otherwise H-covered Si(001)-2×1, band of the antisymmetric Si-H stretch of SiH2 bonded to two Si (one mode per cell) at the reacting site after the step Si2H6(g) → Si2H5* + H* (at the two atoms of one dimer (bare Si and bare Si)), 2.4 nm² cell; r2SCAN+rVV10 (remark: the product may have lower forms); harm. freq.: 2186 cm-1; ν_anh (Morse estimate): 2108 cm-1; harmonic wavenumber with deuterium substituted for hydrogen: 1578 cm-1
(101)-oriented alpha-cristobalite SiO₂ with 4.9 Q3 Si-OH surface sites per nm², band of the bend of OH bonded to Si (the highest in wavenumber of 3 such; one mode per cell) at the reacting site after the step O-SiH2I* + H2O → O-SiH2(OH)* + HI (earlier: SiH2I2 binds at O-H and loses I as HI), cell covering 1.6 square nanometres; r2SCAN+rVV10 (remark: such values missed their lab check in r2SCAN+rVV10; the product may have lower forms); harm. freq.: 1112 cm-1; harmonic wavenumber with deuterium substituted for hydrogen: 820 cm-1